Computed values

| formula | symmetry | functional | mean bond length between the Cr site and its 14 nearest neighbours [Å] |
|---|---|---|---|
| AlCr₈ | No. 12 | DFT-r2SCAN | 2.624 |